Within r2SCAN with HSE06 band edges, a native Zn interstitial in Zn2BaO3 (Immm, no. 71) (at the chemical potential limit most favorable to the defect) is found to have a formation energy (charge +2, Fermi level at VBM) of -0.77 eV.
Within r2SCAN with spin–orbit coupling, p-type conduction in SnZnY (P6_3/mmc, no. 194) (remark: The undoped crystal's own electrons and holes change the coefficient by 10 μV/K or more up to 10²¹ per cm³ at 300 K, up to 10²¹ at 600 K and up to 10²¹ at 900 K, and the second set's often at heavier doping and lower temperature too. Those values, of which some even have their sign reversed, hang on the overlap, and on giving electrons and holes the same relaxation time. r2SCAN can close a real gap. HSE06 gives these bands no gap) is found to have a Seebeck coefficient α for a doping density of 1e+21/cm³ at 300 K of -3 uV/K.